formula, symmetry, theory, theoretical bandgap [eV]
monoclinic scandium niobium oxide ScNb3O9, P2_1/m, HSE06, 4.93
half-Heusler MgNiSb, F-43m, r2SCAN, 0.00
triclinic palladium rhodium selenide Pd8RhSe15, P1, r²SCAN+rVV10, 0.00
tetragonal Li2BaBi2 intermetallic, P4/nmm, r²SCAN+rVV10, 0.00